We ran r2SCAN+rVV10 on ordered CaAs₀.₅P₀.₅ (P6̄m2) and found that its gap slope with pressure is 17.8 meV/GPa, its computed gap slope with log volume is -0.92 eV, its computed least direct gap slope with log volume is -0.92 eV and its hydrostatic bulk modulus is 51.8 GPa.
We ran r2SCAN meta-GGA on Ba2PuTcO6 (Fm-3m) and found that its volume is 15.0 Å³ per atom.